Computed values

a-InGaZnO4 obtained at a quenching rate of 270 K ps⁻¹, O atom (bonded to 1 In, 1 Ga and 2 Zn at 1.91 to 2.19 Å), sample 2, generated by quenching, no defect introduced / LAK on r2SCAN geometries (remark: such values missed their lab check; a learned potential made the glass) / C_Q(¹⁷O): -2.27 MHz